Task: estimate the PW91 result for YSc4AlN6 (Pm).
Answer: calculated energy band gap 0.19 eV

Q: What does DFT-PBE give for Na6O2ClI (P4/mmm)?
A: The calculated energy band gap is 1.98 eV.